DFT results

* baddeleyite (zirconium dioxide), complex formed by a La atom occupying a Zr lattice site and a N atom occupying an O lattice site, global-minimum configuration found for each charge state: HSE06 (remark: the supercell may bias an open shell's anisotropy; its two charges lie on unlike sites or axes; it may have changed its form; not checked against measurements) ε(+1/0) − E_VBM at -2% biaxial (001) strain 1.917 eV
* gallium nitride, complex formed by a Sn atom occupying a Ga lattice site and a missing N atom, global-minimum configuration found for each charge state: HSE06 (remark: it may have changed its form; not checked against measurements) ε(+1/0) − E_VBM at -2% biaxial (001) strain 2.574 eV